Computed values

formula & symmetry & case & functional & remark & result \\
\hline
B8 beryllium selenide & - & - & PBEsol & - & hole eff. mass (directional harmonic avg.) 0.382 m_0 \\
C$_{10}$H$_{2}$Cl$_{2}$O$_{2}$S$_{2}$ & C2/c, no. 15 & - & vdW-DF3-opt2 & - & hole eff. mass (directional harmonic avg.) 1.716 m_0 \\
brannerite-type ZnV2O6 & C2/m & -1.5% biaxial strain in the (010) plane & r2SCAN & - & hole eff. mass (directional harmonic avg.) 1.215 m_0; elastic strain energy 2.445 meV per atom; average in-plane normal stress (+ tensile, − compressive) -2.092 GPa \\
ordered BiSn$_{0.5}$Ge$_{0.5}$SbTe$_{4}$ & Pm, no. 6 & - & rev-vdW-DF2 & doubtful: the gap is so narrow that the bands may be inverted & hole eff. mass (directional harmonic avg.) 0.065 m_0 \\
pyrochlore bismuth tin oxide & - & (110) in-plane biaxial strain of +1% & HLE16 & doubtful & hole eff. mass (directional harmonic avg.) 4.549 m_0 \\
C6H22Br4N2Sn & P-1 & - & r2SCAN & - & hole eff. mass (directional harmonic avg.) 2.919 m_0 \\
GaIn$_{5}$P$_{3}$As$_{3}$ & Cm, no. 8 & - & r2SCAN & - & hole eff. mass (directional harmonic avg.) 0.109 m_0 \\
LiNbOsSn & F-43m & - & r2SCAN & - & hole eff. mass (directional harmonic avg.) 0.481 m_0; polycrystalline shear modulus in the Voigt-Reuss-Hill approximation 80.34 GPa; polycrystalline Young's modulus (Hill) 209.4 GPa; stiffness matrix element C11 253.2 GPa; stiffness matrix element C12 139.9 GPa \\
PbSrH$_{2}$O$_{2}$ClBr & P3m1, no. 156 & +1.6% uniaxial deformation along [11$\bar{2}$0], cell otherwise fixed & PBEsol & - & hole eff. mass (directional harmonic avg.) 1.804 m_0; elastic strain energy 0.706 meV per atom; σ$_{uniaxial}$ (tensile > 0) 0.975 GPa \\
TiCdTl$_{2}$S$_{4}$ & I$\bar{4}$2m, no. 121 & - & TM & - & hole eff. mass (directional harmonic avg.) 0.713 m_0 \\
orthorhombic lanthanum lutetium oxide & - & (100) in-plane biaxial strain of -3.6% & r2SCAN & - & hole eff. mass (directional harmonic avg.) 1.151 m_0; elastic strain energy 32.50 meV per atom; average in-plane normal stress (+ tensile, − compressive) -11.68 GPa \\
PbGe$_{3}$O$_{8}$ & C2/m, no. 12 & -0.8% uniaxial deformation along [010] & PBEsol & - & hole eff. mass (directional harmonic avg.) 1.530 m_0; elastic strain energy 0.713 meV per atom; σ$_{uniaxial}$ (tensile > 0) -2.588 GPa \\